DFT results

OFR2 predicts that O₆Pd₂PtTc (space group #65) has a volume per atom of 11 Å³/atom.

HISS+SOC gives Fr4ZnAs2 (space group R-3m) a volume per atom of 48 Å³/atom.

r2SCAN+rVV10 predicts that CaCo₂Si₂ (space group #139) (+3% uniaxial strain along [110]) has a volume per atom of 15 Å³/atom.

rMS-RPBEl predicts that Nb₃W₅ (space group #229) has a volume per atom of 16 Å³/atom.

r²SCAN predicts that VGaF6 (space group R-3) (+0.75% biaxial strain in the (0001) plane) has a volume per atom of 12 Å³/atom.

PBEsol gives AlCu₂Ni (space group #123) a volume per atom of 12 Å³/atom.

HSE06 gives Co2NiSi3P6 (space group C2) (-2.4% biaxial strain in the (010) plane) a volume per atom of 16 Å³/atom.

r²SCAN gives I₆In₂Pb (space group #146) a volume per atom of 43 Å³/atom.

PBEsol predicts that Sc2InN3 (space group P-3m1) (-2.4% biaxial strain in the (0001) plane) has a volume per atom of 11 Å³/atom.

PET-OMAD-S (machine-learned potential) gives SeSnTeZn (space group #6) a volume per atom of 28 Å³/atom.

HSE06 predicts that BiMoN₃ (space group #63) has a volume per atom of 14 Å³/atom.

PET-OMAD-S (machine-learned potential) predicts that ordered In₀.₇₅Ga₀.₂₅P₀.₇₅Sb₀.₂₅ (space group #25) has a volume per atom of 26 Å³/atom.